First-principles data

Task: estimate the LDA result for BaCd2Sb2 in P-3m1 (remark: doubtful).
Answer: density of states within about 0.2 eV of the Fermi level 0.038 states/eV per atom

Task: estimate the LDA+U result for a Mg-for-Zn substitution (4-fold site) in Co3Zn2O8 in No. 186 (1 in 4).
Answer: net spin moment of the cell 5.997 μB and largest spin moment on one atom 0.756 μB

Q: What does PBEsol give for a N-for-O substitution (4-fold site) in cadmium metastannate in No. 155 (8.33% N)?
A: The net spin moment of the cell is 1 μB and the largest spin moment on one atom is 0.428 μB.

Q: What does rev-vdW-DF2 give for a two-dimensional crystal of InSbSeTe2 in No. 160 (2 layers)?
A: The mean distance to the nearest neighbour is 2.949 Å, the height between the outermost atoms is 16.67 Å and the mean spacing of the layers is 9.833 Å.